Computed values

Formula	Space group	Case	Theory	Remark	Result
gaseous tris(acetylacetonato)cobalt (Co(acac)3)	-	C atom (bonded to H and 2 C; one of 3 alike), molecule in vacuo	HSE06 ΔSCF on r2SCAN+rVV10 geometries	-	EB(C 1s) (E_vac = 0, calibrated to one experimental line) 289.20 eV; C 1s binding energy shift relative to C bonded to 4 H in gas-phase CH4 -1.64 eV
Cl/Cu(110) with 2.8 Cl atoms nm⁻² adsorbed on the originally clean surface	-	reaction 1/2 Cl2(g) → Cl(surface), simulation cell with a 0.72 nm² cross-section parallel to the surface	RPBE//r2SCAN+rVV10	r2SCAN+rVV10 missed its lab check	mean reaction energy between zero coverage and this coverage -1.84 eV; mean energy change of the reaction on going from 1.4 nm⁻² to this coverage -1.83 eV
aqueous-phase hydrolytic Si–F bond scission facilitated by NH3 in the Si(SiH3)3–F cluster representing a halogen-etched Si surface	-	3 extra explicit H2O, [etchant] = 1 M, associative pathway	LC-ωPBE-D3(BJ)/SMD//B3LYP-D4	this method missed its lab check	ΔG of the reactant complex vs. separated reactants (25 °C) 19.1 kJ mol⁻¹; Gibbs free energy of the first transition state (Si-O bond formation and H transfer) relative to the separated reactants at 25 °C 22.4 kJ mol⁻¹; free energy of the adduct intermediate relative to the isolated reactants at 25 °C 17.2 kJ mol⁻¹; Gibbs free energy of TS2 (Si–F bond cleavage) relative to the separated reactants at 25 °C 33.8 kJ mol⁻¹; G(product complex) − G(separated reactants) at 25 °C -5.1 kJ mol⁻¹
Mg in place of Zr at the 180° domain wall on (010) in polar orthorhombic (Pca21) ZrO2	-	with the tetragonal pattern reversed and the polar layers in register, which is locally Pbca, charge -2, defect at (0, 0, 0) of the non-polar parent's cell, one defect per 54 Å² of wall, wall moving with oxygen crossing the cation plane	LDA on r2SCAN+rVV10 geometries	not checked against measurements; uncorrected for its images' field, which can attract the wall	easier-direction activation barrier for a domain-wall step across the defect 0.738 eV; barrier to the wall stepping through the defect in the less favorable direction 0.789 eV; overall migration barrier of the domain wall past the defect in the easier direction 0.770 eV; overall migration barrier of the domain wall past the defect in the harder direction 0.799 eV
surface reaction cyclo[CCHCHCHCHCH](ads) → cyclo[CCCHCHCHCH](ads) + H(ads) on Ru(10-11)	-	-	optB88-vdW//rev-vdW-DF2	not checked against measurements	energy change of the surface reaction, each species adsorbed on its own -0.19 eV
otherwise H-passivated Si(001)-2×1 surface	-	reaction Cl* + H* → HCl(g) (recombinative desorption) at the two atoms of one dimer (Si-Cl and C-H), cell cross-section 2.36 nm² parallel to the surface	ωB97M-V//r2SCAN+rVV10 with a CCSD(T) cluster correction	r2SCAN+rVV10 missed its lab check on barriers; a lower path may exist	forward activation energy 3.16 eV; activation energy of the reverse reaction starting from the adsorbed products 0.28 eV; effective energy barrier including the desorption step (largest climb from any state to any later state) 3.16 eV
bare α-Al2O3(0001)	-	Si atom (bonded to N and 3 C) of intact adsorbed SiMe3(NMe2), coverage 0.73 per nm²	r2SCAN on r2SCAN+rVV10 geometries	-	Si Bader charge (ground state) 2.84 e; Si Bader charge (core-hole state, incl. hole charge) 2.04 e; Bader electrons gained by the adsorbate upon core-hole creation (overestimates the charge transfer) 0.08
amorphous SiO2 with a methylated surface, used as a model of SiOCH, having 2.8 Si-CH3 and 1.4 OH per square nanometer	-	HfCl4 adsorbed on a full inhibitor layer of bis(dimethylamino)dimethylsilane (bound by SiMe2(NMe2)2 + H* → SiC4H12N* + C2H7N; 0.7 per nm²), surface cell area 1.45 nm², p = 10 Pa	transition-state theory on optB88-vdW//r2SCAN+rVV10	not checked against measurements; one patch of a glass that a learned potential made; the slab may have a lower form; with estimated vibrations	log10(θ) at adsorption-desorption equilibrium for the intact molecule, 250 °C, reactions ignored -7.2
reaction SiHOCH(CH2N(CH3)2)(CH3)* → dmap* + SiH* on Ni/Si-terminated NiSi(010) (axes b < a < c)	-	dmap: 1-dimethylamino-2-propoxide	rev-vdW-DF2	this method missed its lab check	forward barrier Ea,fwd, referenced to the adsorbed reactant 0.02 eV
β-silicon nitride	No. 176	Ti(Si), -1 charge state, S = 1/2, symmetry close to Cs	DD-PBE0 on HSE06 geometries	-	spin population summed over all N atoms 0.10 electrons; spin population summed over all Si atoms 0.06 electrons; spin population summed over all Ti atoms 0.84 electrons
free pair of neutral ruthenium and tin atoms	-	lowest-lying state found, measured from the free-atom dissociation limit	scalar-relativistic CCSD(T)	not checked against measurements	pair interaction energy at an interatomic distance of 1.6 Å 16.78 eV; pair interaction energy at an interatomic distance of 1.8 Å 4.736 eV; pair interaction energy at an interatomic distance of 2 Å -0.471 eV
gas-phase reaction BBr2I⁻ → BBrI + Br⁻	-	-	ωB97M-V//ωB97X-D3(BJ)	not checked against measurements	energy change on dissociation at 0 K 1.94 eV